First-principles data

- the reaction MoO2F* → MoO2* + F* on Mo(110) precovered with 10.7 O per nm², 1.12 nm² cell: RPBE//rev-vdW-DF2 (remark: the layer rearranges into a higher form than its reference, and a lower one may exist; the layer has a lower arrangement that the search missed; the barrier may be too high, as the path starts above the reactants' lowest state; the surface itself rearranges) intrinsic activation energy of the surface step, from the adsorbed reactant 2.58 eV, reverse E_a relative to isolated adsorbed products 1.55 eV
- reaction Ru(MeCp)2* → Ru(MeCp)* + (MeCp)* on Ru(0001): r2SCAN+rVV10//rev-vdW-DF2 (remark: the same calculation in rev-vdW-DF2 missed its lab check; the saddle is mainly another motion than the bond's breaking) intrinsic activation energy of the surface step, from the adsorbed reactant 1.26 eV, transition-state energy relative to the gas-phase reactant -0.37 eV